Calculated properties

When Au₅CaGaGe [Imm2] is calculated with r²SCAN-L (remark: doubtful: it includes the strain energy of another functional's geometry), the mixing energy relative to CaAu₅Ga₂ and CaAu₅Ge₂ in the Immm structure is 1.799 meV per atom.

We ran BEEF-vdW on Mn2TiS4 [C2/m] (remark: doubtful: it includes the strain energy of another functional's geometry) and found that its ΔEf is -0.87 eV atom⁻¹.

When the (001) surface of cobalt tellurite [Pnma] (5.3 Å film) is calculated with HISS (remark: not the ground state), the largest local spin magnetic moment μ_spin is 2.647 μB.

When a Co substitutional on Pd (Co_Pd) (10-fold site) in P₂Pd₇Sc [I4/mmm] (1 in 35) is calculated with r²SCAN+rVV10, the electronic density of states near the Fermi level (within about 0.4 eV) is 0.356 states/eV per atom.

When neutral B in an interstitial position (Bᵢ) in Cu₂GeTi [P4/mmm] (32-atom cell) is calculated with GGA-PBEsol, the electronic density of states near the Fermi level (within about 0.4 eV) is 0.500 states/eV per atom.

When Ba₆Ga₅O [R-3c] is calculated with r²SCAN, the a is 7.860 angstrom and the c is 41.80 angstrom.

When the (101) surface of Mn₅Ta₄V [P4/mmm] (11.7 Å film) is calculated with r²SCAN, the surface energy per unit area is 3.74 J m-2.

When the (100) surface of CaHfV2O8 [I-4m2] (10.5 Å film) is calculated with mBEEF, the conduction band minimum below the vacuum level is 4.98 eV.

We ran PBEsol+DMFT on a Cr substitutional on B (Cr_B) in low-pressure magnesium boron nitride (1 in 8) and found that its largest long-lived d-shell local moment in the paramagnetic state is 3.087 μB and its maximum short-time (τ = 0) d-shell moment is 3.310 μB.

We ran HSE06+D3(BJ) on a Sb substitutional on Te (Sb_Te) (site 2 of 2) in BiBr₄Te₂ [P-1] (1 in 8) (remark: doubtful: it includes the strain energy of another functional's geometry) and found that its energy of substitution is 0.21 eV.

We ran HSE06 on a neutral C vacancy in Sc4SnC2Se [P-6m2] (32-atom cell) and found that its electronic density of states near the Fermi level (within about 0.4 eV) is 0.287 states/eV per atom.

We ran r²SCAN on an Ag substitutional on vanadium (Ag_V) in CV₂ [P-3m1] (1 in 18) and found that its electronic density of states near the Fermi level (within about 0.4 eV) is 0.521 states/eV per atom.

When a Pb substitutional on Si (Pb_Si) (next to 2 Ge and 2 Si) in ordered Si₀.₅Ge₀.₂₅Sn₀.₂₅ [I2₁2₁2₁] (1 in 16) is calculated with GGA-PBEsol, the calculated energy gap between occupied and unoccupied states is 0.101 eV.

When an In substitutional on Hg (In_Hg) in Br₂HgO₂Sr₂ [C2/m] (1 in 4) is calculated with r²SCAN (remark: doubtful: two programs disagree under PBEsol), the energy of substitution is 0.17 eV.

We ran r²SCAN on the (001) surface of Fe₂Pd₅ [C2/c] (7.0 Å film) and found that its electronic density of states near the Fermi level (within about 0.2 eV) is 0.733 states/eV per atom, its spin polarisation in the vicinity of the Fermi level is -57.34 % and its largest local spin magnetic moment μ_spin is 3.459 μB.

We ran GGA-PBEsol on Fe₃GaNi₄ [I4/mmm] and found that its ΔEf is -0.14 eV atom⁻¹.

When a freestanding sheet of ordered GeS₀.₅Se₀.₅ [Pmc2₁] (4 layers) is calculated with PBE0@PBE (remark: doubtful), the conduction band minimum below the vacuum level is 2.98 eV.

When a Sc substitutional on Nb (Sc_Nb) (site 2 of 2) in α-diniobium carbide [Pnma] (1 in 16) is calculated with MACE-MPA-0 (machine-learned potential), the energy of substitution is 0.20 eV.

We ran HSE12 on Ni₇Ta [P-6m2] and found that its electronic density of states near the Fermi level (within about 0.4 eV) is 0.536 states/eV per atom.

We ran PET-OMat-S (machine-learned potential) on Au3In4Sn2 [I-4m2] and found that its arithmetic mean of the Voigt and Reuss shear moduli is 15.13 GPa, its Young's modulus (Voigt–Reuss–Hill average) is 40.85 GPa, its c11 is 66.46 GPa, its c12 is 34.83 GPa, its c13 is 35.32 GPa and its c33 is 63.36 GPa.

When the (101) surface of Ta5Fe [P4/mmm] (12.1 Å film) is calculated with mBEEF, the electronic density of states near the Fermi level (within about 0.2 eV) is 0.921 states/eV per atom, the spin polarisation in the vicinity of the Fermi level is -0.33 % and the largest local spin magnetic moment μ_spin is 1.646 μB.

When a Zr substitutional on Ta (Zr_Ta) in Al₂Ru₃Ta [P4/mmm] (1 in 4) is calculated with r²SCAN, the energy of substitution is 0.24 eV.

When a Nb substitutional on Mg (Nb_Mg) in hexagonal magnesium diboride (12.5% Nb) is calculated with HSE06, the electronic density of states near the Fermi level (within about 0.4 eV) is 0.205 states/eV per atom.

When Cd substituting for In in U2Ir2In [P4/mbm] (1 in 6) is calculated with GGA-PBEsol, the electronic density of states near the Fermi level (within about 0.4 eV) is 2.295 states/eV per atom, the spin polarisation in the vicinity of the Fermi level is 18.90 % and the largest local spin magnetic moment μ_spin is 0.404 μB.

When a (101) thin film of Ag₂InSr₂ (about 9 Å thick (on the ordered crystal's own axes), with Na for the outermost Sr) is calculated with GGA-PBEsol, the mean nearest-neighbour distance is 2.931 angstrom, the geometric thickness (center to center of the outermost atoms) is 9.225 angstrom and the substituent–host nearest-neighbor distance in the film is 2.895 angstrom.

When Mo₂NiW₃ [Amm2] is calculated with r²SCAN+rVV10, the ΔEf is 0.16 eV atom⁻¹.

We ran HSE06 on the (010) surface of AgAuCa₄N₂ [Amm2] (5.3 Å film) and found that its calculated energy band gap is 0.00 eV.

When a Sc substitutional on Mo (Sc_Mo) in Cr3Si-type Mo₃Sn (1 in 24) is calculated with HSE06, the energy of substitution is -0.77 eV.

When a neutral Co vacancy (V_Co) in Al₄CoRhRu₂ [R-3m] (32-atom cell, from the pure elements) is calculated with PET-OMat-S (machine-learned potential), the defect formation energy is 1.71 eV.

When orthorhombic LaTiO3 [Pnma] is calculated with BEEF-vdW, the electronic density of states near the Fermi level (within about 0.4 eV) is 0.549 states/eV per atom.

We ran HSE06 on Fe₂Ni₃Pt₃ [F222] (remark: doubtful: the cells may be in different spin or electronic states, so their differences needn't come from the stated change) and found that its electronic density of states near the Fermi level (within about 0.4 eV) is 0.236 states/eV per atom and its spin polarisation in the vicinity of the Fermi level is -28.60 %.

When SSe₃SnTi [Cm] is calculated with r²SCAN (remark: doubtful: it includes the strain energy of another functional's geometry), the ΔEf is -0.83 eV atom⁻¹.